Calculated properties

*CH₃C(C)CHC(CH₂)CH₃ + *O → *CH₃C(C)CHC(CH)CH₃ + *OH on Ru(0001) was studied in RPBE//rev-vdW-DF2 (remark: not checked against measurements), where its reaction energy with each species adsorbed separately equals 0.19 eV.
Within r2SCAN-D4//ωB97X-D3(BJ), the gas-phase dissociative ionization e⁻ + BMeCl2 → BCl2 + CH3⁺ + 2 e⁻ (remark: not checked against measurements) is found to have a minimum energy thermochemically required for the reaction at 0 K of 14.32 eV.
the gas-phase ion-pair formation e⁻ + EtNH2 → C2H5⁺ + NH2⁻ + e⁻ (parent molecule: ethylamine) was studied in r2SCAN-D4//ωB97X-D3(BJ) (remark: not checked against measurements), where its minimum energy thermochemically required for the reaction at 0 K equals 10.99 eV.
One CO2 molecule in hydrogen-free silicon oxycarbide glass with 9 atomic percent carbon (simulated as Si₄₂C₁₀O₆₄) (energetically preferred site in one glass model, centered 2.97 Å from the nearest atom of the unperturbed network, closest approach O–O at 2.96 Å) was studied in PBE0-D3(BJ) on r2SCAN+rVV10 geometries (remark: not checked against measurements; the glass is a bond-switching model; for the intact gas, which may also react with the glass), where its E_sol (vs. free gas, < 0 if bound) equals -0.38 eV.
one Sr atom on free-standing monolayer 1T-SnS2 with two S vacancies, one in each face and as close as they can be was studied in r2SCAN+rVV10 (remark: this method missed its lab check), where its maximum binding energy over all sites, relative to the free atom (positive = bound) equals 5.24 eV, its energy relative to bulk Sr at its deepest site equals -3.26 eV and its energy of the lowest-energy site referenced to the adatom on the pristine sheet equals -1.25 eV.
Within scalar-relativistic Hartree-Fock, an isolated As⁰–Pt⁰ atom pair (lowest-energy state found, with respect to the isolated atoms) (remark: not checked against measurements; lacks spin-orbit coupling, which matters here) is found to have a pair potential V(r) at r = 1.1 Å of 129.9 eV, a pair potential V(r) at r = 1.2 Å of 81.05 eV, a pair potential V(r) at r = 1.3 Å of 50.56 eV, a pair potential V(r) at r = 1.4 Å of 31.18 eV, a pair potential V(r) at r = 1.5 Å of 18.85 eV and a pair potential V(r) at r = 1.6 Å of 11.06 eV.
Within DD-r2SCAN, sodium at an interstitial site next to a substitutional platinum atom in c-elemental silicon (total magnetization (μB): 1 for q = 0, 0 for q = -1) (remark: the spin is unsure; such values missed their lab check) is found to have an Eem for electron capture at q = 0 (vertical, if radiative) of 0.13 eV, a vertical optical transition energy for electron ionization at q = -1 of 0.39 eV, a vertical transition energy for radiative hole capture, initial charge state -1 of 0.76 eV and a vertical optical transition energy for hole ionization at q = 0 of 1.02 eV.
the dissociation of adsorbed NH₃ into adsorbed NH₂ and H on Br-precovered Mo(110) (6.2 Br atoms per nm²) (periodic surface cell of 1.12 square nanometres) was studied in r2SCAN+rVV10//rev-vdW-DF2 (remark: not checked against measurements), where its reaction energy with each species adsorbed separately equals -0.67 eV.
Within HSE06, a vacancy of O next to a vacancy of Zr in HfZrO4 (space group Pc) (an ordered alloy, in its lowest form at each charge) (remark: not checked against measurements) is found to have a relaxation volume of the defect with charge -2, electron chemical potential at the VBM of 5.9 Å³, a ΔV_rel (q = -2, EF = EC) of 2.5 Å³, a change in formation energy per unit tensile biaxial strain in the (001) plane for charge state -2 with the Fermi level at the valence band maximum of -5 meV/% and a dE_f/dε (uniaxial stress ∥ [100], tensile ε > 0, q = -2, EF = E_VBM) of 26 meV/%.
Within PBEsol, Zn-decorated Σ5 (310)[001] symmetric tilt GB in face-centred cubic Cu (GB solute coverage = 1.24 atoms nm⁻²) (remark: the same calculation in r2SCAN missed its lab check) is found to have a minimum segregation energy over all sites, relative to the most stable bulk Cu site (negative if bound) of -0.19 eV.
perovskite-type LaAlO₃ (biaxially strained (110) film, ε = 0%, space group C2/c, pseudo-cubic frame with a ≤ b) was studied in LDA (remark: the same calculation in PBEsol on the r2SCAN+rVV10 structure missed its lab check; its symmetry isn't settled), where its optical dielectric constant along the a axis equals 4.75, its ε^∞_bb equals 4.75 and its optical dielectric constant along the c axis equals 4.77.
An In atom (bonded to 4 O at 1.99 to 2.21 Å) in a-In-Zn-O (cation ratio In:Zn = 1:1) (melt-quench model no. 1, without defects) was studied in r2SCAN (remark: such values missed their lab check, which had only other elements; a learned potential made the glass), where its C_Q (e²qQ/h) of ¹¹⁵In equals -440 MHz and its quadrupolar asymmetry equals 0.19.
the gas-phase dissociative ionization e⁻ + borazine → H5B3N3⁺ (SMILES [B]1NBNBN1) + H + 2 e⁻ was studied in r2SCAN-D4//ωB97X-D3(BJ) (remark: not checked against measurements), where its minimum energy thermochemically required for the reaction at 0 K equals 11.20 eV.
Within RPBE//rev-vdW-DF2, the reaction Co(tmeda)(C2H5)Cl* + H* → Co(tmeda)Cl* + C2H6* on Al/Co-terminated CoAl(110) (tmeda: tetramethylethylenediamine) (remark: this method puts whole depositions too far uphill; the program warned about an electronic state) is found to have a reaction energy with each species adsorbed separately of -1.40 eV.
the reaction SiFCH3* → CH3* + SiF* on Si-terminated NiSi2(111) was studied in RPBE//rev-vdW-DF2, where its energy barrier for the surface reaction from the adsorbed initial state equals 1.32 eV.
Within LAK on r2SCAN geometries, a Zn atom (bonded to 4 O at 1.88 to 2.05 Å) in low-density amorphous InGaZnO₄ (5.24 g/cm³) (melt-quench model no. 2, without defects) (remark: such values missed their lab check; a learned potential made the glass) is found to have a ⁶⁷Zn NQCC (C_Q) of -27.0 MHz.
Within ωB97M-V//ωB97X-D3(BJ), gaseous WO2(OH)(OtBu) (name: (tert-butoxo)(hydroxo)dioxotungsten) is found to have a cation relaxation energy (E_relaxed − E_neutral geometry) of -0.75 eV.
Within rev-vdW-DF2, the coincidence interface of Al3Sc(111) with two sheets of graphene (3:16 surface unit cell match, twist angle 30°, graphene strain 1.8% and 1.8%) (remark: not checked against measurements; an idealized interface) is found to have a work of cleaving inside the Al₃Sc, leaving its interfacial layer attached of 2.38 J m⁻².
An O atom (bonded to 2 Ga and 1 Zn; 2.65 Å from the defect) at interstitial H (charge -1; as a hydroxyl; nearest metals Ga at 2.5 Å, Zn at 2.6 Å, Zn at 2.6 Å, In at 2.6 Å and Zn at 2.7 Å) in non-crystalline In–Ga–Zn oxide with [In]:[Ga]:[Zn] = 1:1:4 was studied in LAK on r2SCAN geometries (remark: such values missed their lab check; a learned potential made the glass; it may ionize in a larger cell; metals trap two of the electrons, and in HSE06 such forms are almost never as stable as charge +1), where its C_Q (e²qQ/h) of ¹⁷O equals 5.01 MHz.
the gas-phase dissociative electron attachment e⁻ + Ru(EtCp)Et → RuEt + EtCp⁻ was studied in r2SCAN-D4//ωB97X-D3(BJ) (remark: not checked against measurements; a species has a lower, rearranged form), where its minimum energy thermochemically required for the reaction at 0 K equals 2.54 eV.
Within rev-vdW-DF2, SiFI2 adsorbed on Si-terminated TaSi2(10-12) (remark: some starts fell apart, so it may be short-lived) is found to have a q_ads (Bader) of -0.43 e, an adsorption-induced work function change at a coverage of one adsorbate per 1.53 nm² of 0.11 eV and an upper end of the adsorbate's harmonic vibrational spectrum of 798 cm⁻¹.
Within HSE06 on r2SCAN geometries, Sn on Si's site at the C core of the basal 90° Shockley partial in SiC (space group P63mc) (4H polytype, Burgers vector 1/3⟨1-100⟩, line along ⟨11-20⟩, glide plane (0001), core structure: glide set, with the double-period reconstruction, one defect per 12.3 Å of line) (remark: not checked against measurements) is found to have an equilibrium charge state q at the dislocation core for EF = E_VBM + Eg/2 of 0.00 e and an equilibrium charge state q in the bulk for EF = E_VBM + Eg/2 of 0.00 e.
Within HSE06 + Boltzmann transport with a constant mean free path, Lu₃Ge₄ (space group Cmcm) (structure optimized with r2SCAN, axes chosen so that c > b > a) (remark: not checked against measurements) is found to have an orbital magnetoresistance with the field perpendicular to the current (three-axis average, field × mean free path = 100 T nm) of 1.8 %, an orbital magnetoresistance with the field perpendicular to the current (three-axis average, field × mean free path = 1000 T nm) of 40 %, an orbital LMR at B × MFP = 100 T nm (mean of three axes) of 0.75 % and an orbital LMR at B × MFP = 1000 T nm (mean of three axes) of 11 %.
Within harmonic transition-state theory on RPBE//rev-vdW-DF2, adsorbed Ti(CH₃)Cl₃ + adsorbed H → adsorbed Ti(CH₃)Cl₂ + adsorbed HCl on Si-terminated C54-TiSi₂(111) (remark: a pose that displaces a surface atom is lower) is found to have a log10 of the reverse reaction rate per site in s⁻¹ at unit coverages and 300 °C of 11.7.